According to DFT-r2SCAN, orthorhombic zirconium gallium nitride (Zr$_3$GaN) (space group Cmcm, no. 63) has a magnetic moment of 0.00 μB/atom.

According to r2SCAN with HSE06 band edges, the Pt$_2$Ge/Ge(001) interface (remark: this method failed a lab check: a barrier's change between two nitrides or other such compounds on Si or Ge) has an n-SBH of 0.720 eV and a p-SBH of -0.0675 eV.

At the r2SCAN+rVV10 level, SrS(100) on a SnO$_2$(110) substrate, fit 2 shows a separation work of 0.948 J/m², a shortest interatomic distance across the interface of 2.46 Å and an interface dipole barrier of -2.20 eV.

At the DFT-r2SCAN level, trigonal AlSiP (space group P3m1, no. 156) (nonmagnetic calculation) shows a ρ$_{calc}$ of 2.33 g/cm3 and an atomization energy per atom of 4.35 eV/atom.